DFT results

Calculations on Ga2TiO5 (Cmcm) with revTPSS (remark: doubtful: it includes the strain energy of another functional's geometry) yield a formation enthalpy of -2.27 eV per atom.
With PBEsol, we obtain for V12Sn2SiGe (Fm-3, No. 202) a formation enthalpy of -0.27 eV per atom.
Calculations on Rb2NbCl6 (Fm-3m, No. 225) with BEEF-vdW yield a formation enthalpy of -1.79 eV per atom. Experimentally, it has a formation enthalpy of -1619 kJ/mol, or -1.864 eV/atom.
With r²SCAN, we obtain for Zr2BiAs (R-3m, No. 166) a formation enthalpy of -0.88 eV per atom.
Calculations on TiRhCoGa (F-43m, No. 216) with PBEsol (remark: not the ground state) yield a formation enthalpy of -0.69 eV per atom.
Calculations on RuBi4Br2 (I4/m, No. 87) with LDA (remark: doubtful: it includes the strain energy of another functional's geometry) yield a formation enthalpy of -0.40 eV per atom.
Calculations on Na2ZnTiTe4 (I-4, No. 82) with PBEsol yield a formation enthalpy of -0.57 eV per atom.
With LDA, we obtain for NbMo (Imm2, No. 44) a formation enthalpy of -0.11 eV per atom.
With r²SCAN+D3(BJ), we obtain for Cu2As2SeS (Pc, No. 7) a formation enthalpy of -0.10 eV per atom.
With r²SCAN+rVV10, we obtain for LiZrCoPb (P4222) a formation enthalpy of -0.12 eV per atom.
With PBEsol, we obtain for Pt5Si3 (Pbam, No. 55) a formation enthalpy of -0.57 eV per atom.
With HSE06, we obtain for Ti9Cd3CN2 (P-3m1, No. 164) a formation enthalpy of -0.74 eV per atom.
With r²SCAN, we obtain for ScGa2AlN4 (Pmm2, No. 25) a formation enthalpy of -1.16 eV per atom.
Calculations on HfTa6Nb2 (P-3m1, No. 164) with RPA@r²SCAN yield a formation enthalpy of 0.05 eV per atom.
With MACE-MPA-0 (machine-learned potential), we obtain for Zr6GeSb (Pm-3, No. 200) a formation enthalpy of -0.43 eV per atom.
With r²SCAN, we obtain for PtIr2NiGe4 (Pm, No. 6) a formation enthalpy of -0.40 eV per atom.
Calculations on P3AsS6 (P21/m, No. 11) with rev-vdW-DF2 yield a formation enthalpy of -0.15 eV per atom.
With SevenNet-l3i5 (machine-learned potential), we obtain for Ta3Cr2 (I4/mmm, No. 139) a formation enthalpy of 0.03 eV per atom.
With SCAN+rVV10, we obtain for SnSi3CGe3 (P3m1, No. 156) a formation enthalpy of 0.23 eV per atom.
With PBEsol, we obtain for CdHg3BeSe5 (Imm2, No. 44) a formation enthalpy of -0.34 eV per atom.
Calculations on ScGe3 (Cmcm) with PBEsol yield a formation enthalpy of -0.48 eV per atom.
Calculations on CdIrSn2 (Cmcm) with SCAN (remark: doubtful: it includes the strain energy of another functional's geometry) yield a formation enthalpy of -0.17 eV per atom.
Calculations on BaMgZnGa2 (F222, No. 22) with PBEsol yield a formation enthalpy of -0.35 eV per atom.
Calculations on BaZnO2 (P4/nmm, No. 129) with PBEsol+D3(BJ) yield a formation enthalpy of -2.13 eV per atom.